Calculated properties

Crystal  System  Functional  Remark  FS segregation energy with the solute in its most stable site on either fracture surface, substitutional site in bulk Mo as zero (negative = bound) [eV]
F impurity at the Sigma 3 (111) symmetric tilt boundary about [1-10] in bcc Mo  one solute atom per 0.69 nm²  r2SCAN  not checked against measurements  -5.46